Simulation summary

chalcopyrite CuInSe2 in I-42d, -1.6% uniaxial strain along [110] | r2SCAN | mean transverse strain 0.517 %
tetragonal SiS2 in I-42d, +0.8% biaxial strain in the (110) plane | LDA | energy relative to the unstrained cell 0.572 meV/atom | mean in-plane stress, positive in tension 0.545 GPa
Cs3RbCl4 in Cmmm | WC (remark: doubtful: it includes the strain energy of another functional's geometry) | formation energy -2.0 eV/atom
AgGaSnSe4 in I-4 | PET-OMat-S (machine-learned potential) | formation energy -0.4 eV/atom
PdAl2 in P-62m | PBEsol (remark: without LO-TO splitting) | highest zone-center phonon frequency 360 cm-1
Ni5InP in P4/mmm | PBEsol | elastic constant C33 301.5 GPa | elastic constant C44 80.96 GPa | Poisson's ratio (Hill average) 0.315 | longitudinal speed of sound in a polycrystal 5.911 km/s | transverse speed of sound in a polycrystal 3.070 km/s | elastic Debye temperature 446.7 K
LaRh2B2C in I4/mmm | PBEsol | volume 13 Å³/atom
W2Ta2C3 in C2/m | PBEsol | density of states within about 0.2 eV of the Fermi level 0.335 states/eV per atom | shear modulus (Hill average) 172.6 GPa | Young's modulus (Hill average) 437.9 GPa | Poisson's ratio (Hill average) 0.268 | longitudinal speed of sound in a polycrystal 5.898 km/s | transverse speed of sound in a polycrystal 3.319 km/s
Co2MnNiB2 in Fmm2 | PBEsol | bulk modulus 250 GPa
ordered In0.6Al0.2Ga0.2Sb in Cm | r2SCAN | mean electron effective mass 0.03 m_e
Cd3Zn3S2Se4 in P3m1 | rev-vdW-DF2 | volume 25 Å³/atom
ordered Mg0.5Cd0.25Zn0.25Se in Pmm2 | r2SCAN+D3(BJ)-ATM (remark: doubtful) | hole mass (harmonic mean over directions) 0.480 m_e